Within LAK on r2SCAN geometries, a Ga atom (neighbours O at 1.83, 1.86, 1.90 and 1.93 Å; nearest metal Ga at 2.95 Å; 3.47 Å from the defect) at interstitial H (charge +1; as a hydroxyl; nearest metals Ga at 2.4 Å, Ga at 2.5 Å, Ga at 2.9 Å, Ga at 3.1 Å and Zn at 3.3 Å) in amorphous gallium zinc oxide with an atomic Ga:Zn ratio of 5:1 (remark: such values missed their lab check; a learned potential made the glass) is found to have a ⁷¹Ga C_Q of -32.0 MHz and an EFG asymmetry parameter η of 0.86. A Ga atom (with a share of the trapped electrons; neighbours O at 1.92, 1.94, 2.04 and 2.21 Å; nearest metal Ga at 2.64 Å; 1.66 Å from the defect) at an O vacancy (charge 0; the missing O was bonded to 1 In and 3 Ga; nearest metals Ga at 1.6 Å, Ga at 1.7 Å, Ga at 2.3 Å, In at 2.7 Å and Ga at 3.2 Å) in amorphous indium gallium oxide with an atomic In:Ga ratio of 1:2 was studied in r2SCAN meta-GGA (remark: such values missed their lab check; a learned potential made the glass), where its ⁷¹Ga C_Q equals -16.8 MHz and its EFG asymmetry parameter η equals 0.75. Within HSE06 on r2SCAN geometries, a Ga atom (bonded to 4 O; 3.88 Å from the defect) at interstitial H (charge -1; as a hydroxyl; nearest metals Ga at 2.2 Å, Ga at 2.2 Å, Zn at 2.4 Å, Ga at 2.9 Å and Ga at 3.1 Å) in amorphous gallium zinc oxide with an atomic Ga:Zn ratio of 2:1 (remark: such values missed their lab check; a learned potential made the glass; metals trap two of the electrons) is found to have a ⁷¹Ga C_Q of -12.3 MHz. Within r2SCAN with semicore states, a Ga atom (bonded to 6 O at 1.92 to 2.04 Å) in amorphous 1:4:1 indium-gallium-zinc oxide (quenched, defect-free, sample ID 4) (remark: such values missed their lab check; a learned potential made the glass) is found to have a ⁷¹Ga C_Q of 11.9 MHz. A Ga atom (bonded to 5 O; 2.57 Å from the defect) at interstitial H (charge +1; as a hydroxyl; nearest metals Zn at 2.3 Å, Ga at 2.6 Å, Ga at 2.6 Å, Zn at 2.6 Å and Zn at 2.7 Å) in amorphous gallium zinc oxide with an atomic Ga:Zn ratio of 1:1 was studied in HSE06 on r2SCAN geometries (remark: such values missed their lab check; a learned potential made the glass), where its ⁷¹Ga C_Q equals 14.5 MHz. Within r2SCAN meta-GGA, a Ga atom (bonded to 5 O; 3.92 Å from the defect) at an O vacancy holding one H (charge -1; as H on metal; the missing O was bonded to 1 In and 2 Ga; nearest metals Ga at 1.4 Å, Ga at 1.6 Å, In at 2.4 Å, Ga at 2.9 Å and Ga at 3.4 Å) in amorphous indium gallium oxide with an atomic In:Ga ratio of 1:5 (remark: such values missed their lab check; a learned potential made the glass; metals trap two of the electrons, and in HSE06 such forms are almost never as stable as charge +1) is found to have a ⁷¹Ga C_Q of -10.9 MHz and an EFG asymmetry parameter η of 0.71. Within r2SCAN meta-GGA, a Ga atom (bonded to 4 O; 3.05 Å from the defect) at an O vacancy holding one H (charge +1; as H on metal; the missing O was bonded to 3 Ga; nearest metals Ga at 1.9 Å, Ga at 2.1 Å, Ga at 2.1 Å, Ga at 3.0 Å and Ga at 3.2 Å) in glassy Ga2O3 (remark: such values missed their lab check; a learned potential made the glass) is found to have a ⁷¹Ga C_Q of -22.1 MHz and an EFG asymmetry parameter η of 0.73.